Simulation summary

Task: estimate the r2SCAN result for ordered Mg0.25Cd0.25Hg0.5S in P3m1 (keeping the MgCdHg2Se4 lattice).
Answer: mean distance to the nearest neighbour 2.631 Å and mean distance from the S site to its 4 nearest neighbours 2.648 Å

Q: What does r2SCAN give for TiV3C2 in P3m1 (keeping the TiTa3C2 lattice)?
A: The mean distance to the nearest neighbour is 2.103 Å and the mean distance from the V site to its 3 nearest neighbours is 2.092 Å.

Task: estimate the PBEsol result for ordered AlP0.75Sb0.25 in Amm2 (+2% [100] uniaxial strain, lateral dimensions fixed).
Answer: mean distance to the nearest neighbour 2.416 Å, shortest distance from Sb to its first shell of neighbours 2.573 Å and longest distance from Sb to its first shell of neighbours 2.589 Å

Q: What does r2SCAN give for MnPt2 in Immm (on the lattice of VPt2)?
A: The mean distance to the nearest neighbour is 2.701 Å and the mean distance from the Mn site to its 12 nearest neighbours is 2.726 Å.

Q: What does r2SCAN give for ZrMo4VN6 in R3 (on the lattice of ZrNb4VN6)?
A: The mean distance to the nearest neighbour is 2.161 Å and the mean distance from the Mo site to its 6 nearest neighbours is 2.191 Å.

Q: What does r2SCAN give for LiAlSe2 in I-42d (on the lattice of LiAlS2)?
A: The mean distance to the nearest neighbour is 2.337 Å and the mean distance from the Se site to its 4 nearest neighbours is 2.347 Å.

Q: What does PBEsol give for ordered LuZnAl2Si0.5Ge0.5 in Amm2 (keeping the La2Zn2Al4SiGe lattice)?
A: The mean distance to the nearest neighbour is 2.605 Å and the mean distance from the Lu site to its 16 nearest neighbours is 3.319 Å.

Task: estimate the HSE06 result for ordered Sn0.125Ge0.125Si0.75 in Pmm2 (+3% shear, axes [010] and [001]).
Answer: mean distance to the nearest neighbour 2.390 Å, shortest distance from Ge to its first shell of neighbours 2.400 Å and longest distance from Ge to its first shell of neighbours 2.432 Å